| compound | case | method | remark | result |
|---|---|---|---|---|
| Cl at the (11-22)[1-100] symmetric tilt grain boundary in hcp Ru | most stable site, one solute atom per 0.95 nm² | r²SCAN | - | d_min(Cl-Ru) at the Cl solute 2.29 Å; net atomic charge of the Cl solute (Bader) -0.50 e; Voronoi volume of the Cl solute 14.6 Å³ |
| Cl substituting for Al at the coincidence interface of Al3Sc(111) with Ru(0001) | most stable site, one solute atom per 0.87 nm², matched at 3:13 surface cells, rotated by 16.1°, Ru strained by 2.7% and 2.7% | r²SCAN | an idealized interface, with no sites tried inside the Ru; the two sides sheared, so it depends on the coverage | d_min(Cl-Ru) at the Cl solute 2.54 Å; d_min(Cl-Sc) at the Cl solute 2.61 Å; d_min(Cl-Al) at the Cl solute 2.86 Å; net atomic charge of the Cl solute (Bader) -0.91 e; Voronoi volume of the Cl solute 17.6 Å³ |